Simulation summary

DD-PBE0 on HSE06 geometries predicts that P on O's site in InGaZnO4 (P2/m) (Ga and Zn ordered in rows, charge 0, spin 1/2, on the O site with 2 Ga and 2 Zn at a mean 2.03 Å, about Cs symmetry) (remark: this charge is never the stable one) has a sum of Ga atomic spin populations of 0.01 electrons, a sum of In atomic spin populations of 0.00 electrons, a sum of O atomic spin populations of 0.31 electrons, a sum of P atomic spin populations of 0.58 electrons and a sum of Zn atomic spin populations of 0.10 electrons. PBEsol on HSE06 geometries predicts that Ni on Ga's site in beta-Ga2O3 (C2/m) (charge 0, spin 1/2, on the Ga site with 6 O at a mean 2.00 Å, about C1 symmetry) has a sum of Ga atomic spin populations of 0.01 electrons, a sum of Ni atomic spin populations of 0.73 electrons and a sum of O atomic spin populations of 0.25 electrons. r²SCAN on HSE06 geometries gives Ge_Ga–Va_Ga in wurtzite GaN (q = +1, S = 3/2, approximately C1 symmetry) (remark: the ground state is unsure) a sum of Ga atomic spin populations of -0.05 electrons, a sum of Ge atomic spin populations of 0.00 electrons and a sum of N atomic spin populations of 3.05 electrons.